Simulation summary

Task: estimate the DFT-HSE06 result for Co3GaIn2Sc6 (space group No. 65).
Answer: calculated band gap 0.00 eV

Q: What does HSEsol give for Au2MgPd3 (space group No. 164) (fixed MgPd3Cu2 cell)?
A: The calculated band gap is 0.00 eV.